* orthorhombic Cu2CdGeTe2Se2 (space group Fmm2): DFT-HSE06 theoretical bandgap 0.60 eV